First-principles data

Within rev-vdW-DF2//r2SCAN+rVV10, N2 adsorbed on 4H-SiC(0001), with one OH on each top Si atom (coverage 1.02 per nm², intact) (remark: not checked against measurements; an idealized termination) is found to have an electronic adsorption energy ΔE_ads, exothermic negative of -0.09 eV. Within a mean-field microkinetic model on optB88-vdW//rev-vdW-DF2 (worse than guessing on published processes), thermal ALD of Rh on Rh(111) from Rh(EtCp)(CO)2, then (CH3)3CNH2 (doses: 10 Pa for 2 s then 100 Pa for 10 s, with 5 s purges) (remark: this model missed its lab check; the model has no sink for the precursor's carbon, so any that stays limits growth; no growth of Rh, with solid C favoured; that may be false, as this functional puts deposition too far uphill; not yet steady) is found to have a net areal density of Rh atoms added per cycle at 100 °C of 0.013 atoms/nm². Within r2SCAN on r2SCAN+rVV10 geometries, a C atom (in C5H9O2; bonded to 3 H and C; one of 3 alike) of reacted tBuCOOH (split into C5H9O2 (on Ti) and H (on Ti)) on bare TiN(100) (coverage 0.86 per nm²) (remark: other products may be lower) is found to have a Bader atomic charge q(C) in the electronic ground state of -0.05 e and a range of initial-state C 1s core-level shifts among like atoms (max − min) of 0.26 eV. the protonolysis reaction TiCl₄(g) + H₂O₂(g) → Ti(OOH)Cl₃(g) + HCl(g) was studied in transition-state theory with Eckart tunneling on PW6B95-D3(BJ)//ωB97X-D3(BJ) (remark: the same calculation in ωB97M-V missed its lab check on rates), where its log10 of the high-pressure-limit rate constant (cm³ molecule⁻¹ s⁻¹) at 100 °C equals -18.3, its log10 of the high-pressure-limit rate constant (cm³ molecule⁻¹ s⁻¹) at 200 °C equals -17.4, its log10 of the high-pressure-limit rate constant (cm³ molecule⁻¹ s⁻¹) at 300 °C equals -16.8 and its log10 of the high-pressure-limit rate constant (cm³ molecule⁻¹ s⁻¹) at 400 °C equals -16.3. Within ωB97M-V//ωB97X-D3(BJ), the gas-phase dissociative electron attachment e⁻ + CH2Cl2 → CHCl2 + H⁻ (remark: not checked against measurements) is found to have a thermochemical threshold at 0 K of 3.28 eV. Tetrakis(dimethylamido)hafnium adsorbed on a full inhibitor layer of methanesulfonic acid (bound by MeSO3H + OH* → CH3SO3* + H2O; 4.2 per nm²) on amorphous HfO₂ surface with an OH density of 6.7 nm⁻² (lateral cell area: 1.19 nm²) was studied in ωB97M-V//r2SCAN+rVV10 (remark: not checked against measurements; one patch of a glass that a learned potential made), where its E_ads of the molecule (negative = bound) equals -1.05 eV. the reaction Ni(CH2CHCH2)2* → Ni(CH2CHCH2)* + CH2CHCH2* on Ni-terminated δ-Ni2Si(100) (axes b < a < c) was studied in rev-vdW-DF2, where its dTS(Ni-C), breaking bond equals 2.66 Å, its absolute value of the transition-state imaginary frequency, frozen slab equals 128 cm⁻¹, its net Bader charge on the adsorbate in the activated complex equals -0.51 e and its ZPE(TS) − ZPE(reactant state) equals -0.03 eV. Within B2GP-PLYP-D3(BJ)//ωB97X-D3(BJ), gaseous WOCl (name: chlorooxotungsten) (remark: not checked against measurements) is found to have a vertical ionization potential of 9.01 eV, an adiabatic ionization energy of 8.39 eV and a vertical first electron affinity of 1.76 eV. Within non-spin-polarized r2SCAN+rVV10//rev-vdW-DF2, the reaction CNH2* → NH2* + C* on hexagonal MoSi2(10-11) (remark: the same calculation in rev-vdW-DF2 missed its lab check; these minima needn't be the lowest) is found to have an ETS − E_min, with min the local minimum just before the transition state of 1.326 eV and an ETS − E(local minimum just after the TS) of 1.199 eV. gaseous Sn(dmamp)2 (dmamp: 1-dimethylamino-2-methyl-2-propoxo) was studied in PBE0-D3(BJ), where its permanent electric dipole moment equals 0.77 D, its orbital energy of the HOMO equals -5.56 eV, its calculated HOMO-LUMO separation equals 5.34 eV, its zero point energy equals 1050.7 kJ mol⁻¹, its standard-state entropy at 298 K equals 623 J/(mol K) and its strongest infrared absorption peak, harmonic wavenumber equals 3003 cm⁻¹. Within r2SCAN+rVV10, the band of the Si-O stretch of OH bonded to Si (mixed with the motion of the slab's own bonds; the higher in wavenumber of 2 such; one mode per cell) at the reacting site before the step O-H* + SiCl4 → O-SiCl3* + HCl on a-SiO₂ (4.1 OH/nm²) (lateral cell size 1.5 nm²) (remark: not checked against measurements; one small patch, and a learned potential made the glass) is found to have an IIR per cell (E ⊥ surface) of 59 km/mol. An O atom (bonded to H and C, and to W of the surface; donating an H bond to O) of intact adsorbed hexafluoroacetylacetone (enol) on bare W(110) surface (surface concentration Γ = 0.88 nm⁻²) was studied in PBEsol ΔSCF on r2SCAN+rVV10 geometries (remark: not checked against measurements), where its core-level O 1s binding-energy shift (relative to O bonded to H and C in gaseous Hhfac, after adding the adsorbate-free surface's work function) equals -2.58 eV. formation of rearranged CHF₂CF₂O⁺ from CF₃CH₂OCF₂CHF₂ by electron impact in the gas phase (other products: CF₃CH₂ + 2e⁻) (parent molecule: 1,1,2,2-tetrafluoroethyl 2,2,2-trifluoroethyl ether) was studied in ωB97M-V//ωB97X-D3(BJ), where its thermochemical threshold at 0 K equals 11.28 eV. the reaction CF₃CHFCF₃(g) + e⁻ → CF₃CHF⁺(g) + CF₃(g) + 2e⁻ (parent molecule: 1,1,1,2,3,3,3-heptafluoropropane) was studied in r2SCAN-D4//ωB97X-D3(BJ), where its thermochemical threshold at 0 K equals 13.33 eV. A Cu atom occupying a Zr lattice site (Cu_Zr) in monoclinic zirconium dioxide (at the chemical-potential limit giving the lowest formation energy, Δμ(Cu) = -0.47 eV, Δμ(Zr) = -9.04 eV (elemental references)) was studied in r2SCAN with HSE06 band edges (remark: not checked against measurements), where its E_f(q = +3, EF = E_VBM) equals 1.56 eV, its E_f(q = +2, EF = E_VBM) equals 1.90 eV, its E_f(q = +1, EF = E_VBM) equals 2.62 eV, its E_f(q = 0, EF = E_VBM) equals 4.23 eV, its E_f(q = -1, EF = E_VBM) equals 4.54 eV and its E_f(q = -2, EF = E_VBM) equals 6.43 eV. An O atom (bonded to 2 In and 1 Zn; 3.13 Å from the defect) at interstitial H (charge -1; as H on metal; nearest metals Zn at 1.8 Å, In at 1.9 Å, Zn at 2.5 Å, Ga at 2.8 Å and In at 3.1 Å) in amorphous InGaZnO4 of low density (5.53 g/cm³) was studied in HSE06 on r2SCAN geometries (remark: such values missed their lab check; a learned potential made the glass; usually not the lowest form at this charge), where its C_Q(¹⁷O) equals 5.13 MHz. gaseous AlFI⁺ (cation of: fluoroiodoaluminium) was studied in ωB97M-V//ωB97X-D3(BJ), where its ground state multiplicity M equals 1. A H atom occupying an O lattice site (H_O) in anatase titania (μi = μi(pure element) for every species) was studied in hybrid DFT (HSE06) (remark: not checked against measurements), where its defect formation enthalpy with the Fermi energy at midgap equals 2.33 eV, its equilibrium charge state for a mid-gap Fermi level equals 1 e and its E_f(q = +1, EF = E_VBM) equals 0.48 eV. An O atom (neighbours Ga at 1.83 Å (which has 4 O), Ga at 1.94 Å (5 O), Zn at 2.05 Å (5 O); H at 2.29 Å; 2.29 Å from the defect) at interstitial H (charge 0; as H on metal; nearest metals Zn at 1.7 Å, Ga at 1.9 Å, Ga at 2.7 Å, Zn at 2.9 Å and Ga at 2.9 Å) in amorphous Ga-Zn-O with Ga:Zn = 1:2 was studied in LAK on r2SCAN geometries (remark: a learned potential made the glass; the structure isn't a minimum in HSE06; this form is never the stable one in HSE06), where its spin-up minus spin-down s-electron count in the atomic PAW sphere equals 0.004 electrons and its α minus β p-electron population in the atom's PAW sphere equals 0.109 electrons. PbPt2O4 (P-1) (r2SCAN structure, axes a < b < c) was studied in r2SCAN + Boltzmann transport with a constant mean free path (remark: not checked against measurements), where its Δρ⊥/ρ0 (orbital, averaged over three axes, Bλ = 100 T·nm) equals 1.9 %, its Δρ⊥/ρ0 (orbital, averaged over three axes, Bλ = 1000 T·nm) equals 44 %, its ordinary (orbital) longitudinal magnetoresistance averaged over three axes at a field–mean-free-path product of 100 T nm equals 0.84 % and its ordinary (orbital) longitudinal magnetoresistance averaged over three axes at a field–mean-free-path product of 1000 T nm equals 20 %. Within r2SCAN+rVV10, ZrO₂:Y (Pca2₁, 12.5% cation-site substitution, 3.12% of O sites vacant for charge balance) ((001) film, +2% biaxial strain, Zr₂₈Y₄O₆₂ SQS cell, single domain, axis 1 = long axis, axis 3 ∥ P (fluorite reference)) (remark: not checked against measurements; a more distorted form of the stress-free polar phase is lower) is found to have an effective thin-film piezoelectric coefficient d33,f (substrate-clamped, along the surface normal) of -5.10 pm/V. A loss peak (mostly the twist of NH2 bonded to two Si) in the infrared difference spectrum (after less before, reacting groups only, field normal to the surface, 20 cm-1 line width) of the step N-MoF5* + NH3 → N-MoF4(NH2)* + HF (earlier: MoF6 binds at N-H and loses F as HF; one surface proton had also moved) on β-Si3N4(0001) with 6.0 NH2 and 6.0 NH per nm² (1.5 nm² cell) was studied in r2SCAN+rVV10 (remark: not checked against measurements; the product may have lower forms), where its IIR lost per cell (one line of equal height) equals 45 km/mol. Within ωB97X-D3(BJ), the transition state of the gas-phase protolysis MoOCl4 + HI → MoOCl3I + HCl (singlet path) is found to have a breaking Mo–Cl bond length of 2.53 Å, a Mayer bond order for the Mo-Cl bond being cleaved of 0.72, a breaking H–I bond length of 1.70 Å, a Mayer bond order for the H-I bond being cleaved of 0.74, an incipient Mo–I bond distance of 2.96 Å and a BO_Mayer(Mo–I) of the forming bond of 0.60. an isolated Ru adatom on a pseudomorphic Co monolayer on Cu(100) was studied in r2SCAN+rVV10 (remark: this method missed its lab check on metal adatoms; the adatom is metastable, as it's lower once it enters or rearranges the surface; the added element's arrangement is assumed), where its adatom adsorption energy E_ads (gas-phase atom as zero, negative if bound) equals -5.493 eV.